First-principles data

formula & space group & functional & result \\
\hline
monoclinic CdReO4F & #12 & r²SCAN & hole mass (along a) 1.4 m_e; hole mass (along b) 9.0 m_e; hole mass (normal to the ab plane) 25 m_e \\
trigonal Sc-Mg-Rh compound Sc2MgRh3 & #164 & r²SCAN & bulk modulus 143 GPa \\